Calculated properties

Calculations on LaCeH6 (R-3m, rhombohedral) with PET-OMat-S (machine-learned potential) yield a volume of 10.5 Å³/atom.